Calculated properties

crystal  theory  extinction ratio of the wire-grid polariser at a wavelength of 193 nm [dB]  optical transmission through the wire-grid polarizer (WGP) at 193 nm [%]
CuPt-ordered InSb₀.₅As₀.₅  Meep, on r2SCAN+rVV10  11.8  29